Calculated properties

rutile O<sub>2</sub>Sn, Ga-on-Sn substitution adjacent to a H interstitial (Ga<sub>Sn</sub>–H<sub>i</sub>), charge +1, spin 1/2, about C1 symmetry, nucleus: Sn with 6 O at 2.06 to 2.08 Å, 4.67 Å from the atom with the most spin by r²SCAN on HSE06 geometries (remark: the isotropic part lacks core polarization) → Fermi contact term of the ¹¹⁹Sn hyperfine interaction 22.3 MHz, anisotropic ¹¹⁹Sn hyperfine coupling constant b (A∥ = a + 2b) 0.48 MHz